Zn2BeO3 [No. 44] by DFT-r2SCAN → net moment 0.00 μB per atom
Lu2Fe2P2N [No. 12] by DFT-r2SCAN → energy of formation -1.03 eV per atom
Zr3NbSe8 [R-3m] by DFT-r2SCAN → surface energy of the lowest termination of the easiest face 0.04 J/m², work function of the lowest termination of the easiest face 5.31 eV
BiO(NO3) [No. 54] by DFT-HSE06 → calculated band gap 4.12 eV
(10-10)-oriented hexagonal close-packed Tm surface by DFT-r2SCAN → surface energy 1.13 J/m²
(10-12)-oriented K6Na3AlSb4 surface [No. 194] by DFT-r2SCAN → adsorption energy of whole CH4 in r2SCAN -0.12 eV
(1-12)-oriented C3H3O3N7 surface [No. 2] by r²SCAN+rVV10 → surface energy 0.23 J/m²
Ag4CdGe2S7 [No. 9] by DFT-HSE06 → calculated least direct gap 1.90 eV, calculated band gap with spin-orbit coupling 1.84 eV
Cu7Si [No. 187] by r²SCAN+rVV10 → volume 11.4 Å³ per atom
Tb3Co2Ge4 [No. 12] by DFT-r2SCAN (remark: 4f moments left out) → largest atomic moment 1.09 μB, magnetisation 0.00 T, size of the spin polarisation at Fermi level 0.00 %, lead of parallel spins over the best other order -47.1 meV per magnetic atom
LiTlCdSe3 [No. 8] by r²SCAN+rVV10 → net moment 0.00 μB per atom
Y5Zr3N8 [No. 166], B interstitial defect (B_i) by DFT-r2SCAN → change of the cell's net moment with one B atom added 0.00 μB
Cr2O(PO4) [No. 15] by r²SCAN+U+rVV10 → shear modulus 80 GPa, Young's modulus 207 GPa
RuGe2 [No. 12] by DFT-PBEsol → energy of formation -0.32 eV per atom
(010)-oriented Ni5(PO4)4 surface [No. 2] by DFT-r2SCAN → surface energy 0.63 J/m²
PON [I212121], (011) surface by DFT-r2SCAN (remark: about 0.6 eV less on a face of like energy) → semilocal electron affinity 3.48 eV, semilocal ionisation energy 9.29 eV